When the band of the symmetric Mo-Cl stretch of Cl bonded to Mo (mixed with the Mo-S stretch of SH bonded to Mo; one mode per cell) at the reacting site after the step O-MoCl4* + H2S → O-MoCl3(SH)* + HCl (earlier: MoCl5 binds at O-H and loses Cl as HCl) on α-cristobalite SiO2(101) with a single-silanol density of 4.9 nm⁻² (in-plane cell area of 1.6 nm²) is calculated with rev-vdW-DF2 (remark: such values missed their lab check in r2SCAN+rVV10; the product may have lower forms), the harmonic vibrational wavenumber ν̃ is 386 1/cm. We ran PBEsol on the band of the antisymmetric deformation of GeH3 bonded to Si (4 modes per cell) at the reacting site after the step Ge2H6(g) → GeH3* + GeH3* (at two top atoms that face each other across a trough (bare Si and bare Si)) on Si(110) covered with hydrogen except at the reacting site (in-plane cell area of 1.3 nm²) (remark: the product may have lower forms) and found that its intensity-weighted ⟨ν̃_harm⟩ is 832 1/cm. We ran PBEsol at r2SCAN's lattice on the vacancy–boron complex (VGa–BGa) in GaN (gallium nitride) (charge 0, C1 symmetry, local vibrational mode: the 3rd highest of 6, in a phonon gap) (remark: its lab check passed, but had no case like this; the ground state's spin is unsure) and found that its ω_harm is 471 1/cm. When the band of the symmetric C-H stretch of CH3 bonded to N (6 modes per cell) at the reacting site after the step Hf(NMe2)4 → Hf(NMe2)3* + NMe2* on (2×2)-O/Ru(0001), 0.25 ML in hcp hollow sites (in-plane cell area of 1.0 nm²) is calculated with PBEsol (remark: such values missed their lab check in r2SCAN+rVV10; the product may have lower forms), the intensity-weighted ⟨ν̃_harm⟩ is 2867 1/cm. When the hydrogen–hafnium complex (H_i–Hf_Y) in C-type yttrium oxide (charge 0, C1 symmetry, local vibrational mode: the highest of 3) is calculated with r2SCAN, the ω_harm is 1169 1/cm and the harmonic vibrational frequency of the deuterated defect (H → D) is 837 1/cm. We ran r2SCAN+rVV10 on the band of the antisymmetric deformation of CH3 bonded to N (4 modes per cell) at the reacting site before the step O-H* + O-SiMe2(NMe2)* → (O)2SiMe2* + HNMe2 (earlier: SiMe2(NMe2)2 binds at O-H and loses NMe2 as HNMe2) on a-InGaZnO4 terminated by OH at an areal density of 6.9 nm⁻² (in-plane cell area of 1.2 nm²) (remark: such values missed their lab check in r2SCAN+rVV10; one small patch, and a learned potential made the glass) and found that its intensity-weighted ⟨ν̃_harm⟩ is 1483 1/cm and its ν̃_harm with H replaced by ²H is 1066 1/cm. When the band of the rock of CH3 bonded to C (mixed with the bend of CH bonded to two C and N; the 4th highest in wavenumber of 8 such; 2 modes per cell) at the reacting site after the step SiH3(NiPr2) → SiH3* + NiPr2* on uncovered (110) face of molybdenum (in-plane cell area of 1.1 nm²) is calculated with PBEsol (remark: such values missed their lab check in r2SCAN+rVV10; the product may have lower forms), the intensity-weighted ⟨ν̃_harm⟩ is 842 1/cm. We ran r2SCAN+rVV10 on the band of the Mo-O stretch of O bonded to Hf and Mo (one mode per cell) at the reacting site after the step O-MoO2Cl* + H2O → O-MoO2(OH)* + HCl (earlier: MoO2Cl2 binds at O-H and loses Cl as HCl) on hydroxylated monoclinic HfO2(-111) with terminal and bridging OH densities of 2.3 and 2.3 nm⁻² respectively (in-plane cell area of 1.3 nm²) (remark: such values missed their lab check in r2SCAN+rVV10; the product may have lower forms) and found that its harmonic vibrational wavenumber ν̃ is 825 1/cm and its ν̃_harm with H replaced by ²H is 824 1/cm. We ran PBEsol on the oxygen–boron complex (O_i–B_Ge) in Ge (germanium) (at the measured lattice, charge -1, C1 but nearly Cs symmetry, local vibrational mode: the 2nd highest of 5, shared by the defect's O and B) and found that its harmonic vibrational frequency (64-site supercell, single k-point) is 556 1/cm. We ran r2SCAN+rVV10 on the band of the Si-N stretch of NH2 bonded to Si (mixed with the rock of NH2 bonded to Si; one mode per cell) at the reacting site after the step N-MoCl4* + NH3 → N-MoCl3(NH2)* + HCl (earlier: MoCl5 binds at N-H and loses Cl as HCl; one surface proton had also moved) on β-Si3N4(0001) surface terminated with 6.0 NH2 and 6.0 NH per nm² (in-plane cell area of 1.5 nm²) (remark: such values missed their lab check in r2SCAN+rVV10; the product may have lower forms) and found that its harmonic vibrational wavenumber ν̃ is 898 1/cm. We ran HSE06 at r2SCAN's lattice on the vacancy–nitrogen complex (VAl–NO) in θ-alumina (C2/m) (charge +4, at a 3-fold site of O, Cs symmetry, local vibrational mode: the 3rd highest of 3, mostly of atoms other than the defect's N) (remark: its lab check passed, but had no case like this; the structure may be metastable in r2SCAN) and found that its harmonic vibrational frequency (100-site supercell, single k-point) is 1170 1/cm. We ran RPBE on the vacancy–nitrogen complex (VB–NB) in h-boron nitride (at the measured lattice, charge 0, Cs symmetry, local vibrational mode: the only one, mainly a stretch of N-N) (remark: may lie within the host's longitudinal optical band) and found that its ω_harm is 1552 1/cm.